First-principles data

DFT (r2SCAN) gives GaRhMg2Sr in P4/mmm, #123 an ε″ (interband, 0.5 eV) of 4.6, an ε″ (interband, 0.75 eV) of 7.4, an ε″ (interband, 1 eV) of 11, an ε″ (interband, 1.25 eV) of 12, an ε″ (interband, 1.5 eV) of 9.7 and an ε″ (interband, 2 eV) of 10.

DFT (r2SCAN) gives InZn3Au12 in P4/mmm, #123 an ε″ (interband, 0.5 eV) of 64, an ε″ (interband, 0.75 eV) of 25, an ε″ (interband, 1 eV) of 12, an ε″ (interband, 1.25 eV) of 6.6, an ε″ (interband, 1.5 eV) of 4.4 and an ε″ (interband, 2 eV) of 7.6.